Calculated properties

WC gives TaAgAl2 in I4/mmm (on the lattice of TaNiAl2) an average DOS within approximately ±0.2 eV of the Fermi level of 1.101 states/eV per atom and an average band velocity magnitude at EF of 2.326 10⁵ m/s.
revPBE gives rhombohedral Sb in R-3m (remark: doubtful) an average DOS within approximately ±0.2 eV of the Fermi level of 0.064 states/eV per atom.